Simulation summary

| Formula | Space group | Method | Remark | Excess enthalpy over a mechanical mixture of Pmm2 Tl$_{2}$O$_{2}$ClBr and Pmm2 Tl$_{2}$O$_{2}$ClI [meV/atom] |
|---|---|---|---|---|
| BrCl$_{2}$IO$_{4}$Tl$_{4}$ | Fmm2, No. 42 | SOGGA11 | doubtful: it includes the strain energy of another functional's geometry | -6.379 |